layered hexagonal (held flat) Al0.75Sc0.25N with Si on 6.25% of the cation sites and compensating vacancies on 2.08% of the cation sites, clamped to the wurtzite phase's (0001) plane at +3% biaxial strain, one quasi-random Al32Sc12Si3N48 cell by PBEsol (remark: not checked against measurements) -> energy referenced to the wurtzite film 86.3 meV per formula unit
magnesium and titanium co-doped AlN, hexagonal BN-like polymorph with planarity enforced, 8.33% and 8.33% of cation sites respectively, on a wurtzite-phase (0001) template at +3% epitaxial strain, single quasirandom Al40Mg4Ti4N48 supercell by r2SCAN+rVV10 (remark: not checked against measurements) -> energy referenced to the wurtzite film 121.8 meV per formula unit
AlN:Hf with compensating cation vacancies, layered hexagonal with the layers fixed flat, cation-site fractions 6.25% Hf and 2.08% vacant, on a wurtzite-phase (0001) template at +3% epitaxial strain, single quasirandom Al44Hf3N48 supercell by r2SCAN+rVV10 (remark: not checked against measurements) -> energy referenced to the wurtzite film 163.1 meV per formula unit
zinc and titanium co-doped AlN, hexagonal BN-like polymorph with planarity enforced, 8.33% and 8.33% of cation sites respectively, on a wurtzite-phase (0001) template at -3% epitaxial strain, single quasirandom Al40Zn4Ti4N48 supercell by LDA (remark: not checked against measurements) -> energy referenced to the wurtzite film 573.8 meV per formula unit
zinc and hafnium co-doped AlN, hexagonal BN-like polymorph with planarity enforced, 16.7% and 16.7% of cation sites respectively, on a wurtzite-phase (0001) template at +1% epitaxial strain, single quasirandom Al32Zn8Hf8N48 supercell by r2SCAN+rVV10 (remark: not checked against measurements) -> energy referenced to the wurtzite film 254.9 meV per formula unit
ZnO:Cd (25 cat%), layered hexagonal structure with the layers fixed flat, on a wurtzite-phase (0001) template at 0% epitaxial strain, single quasirandom Zn36Cd12O48 supercell by HSE06 on r2SCAN+rVV10 geometries (remark: not checked against measurements) -> energy referenced to the wurtzite film 287.2 meV per formula unit
magnesium and tantalum co-doped AlN, hexagonal BN-like polymorph with planarity enforced, 25% and 12.5% of cation sites respectively, on a wurtzite-phase (0001) template at -3% epitaxial strain, single quasirandom Al30Mg12Ta6N48 supercell by PBEsol (remark: not checked against measurements) -> energy referenced to the wurtzite film 421.6 meV per formula unit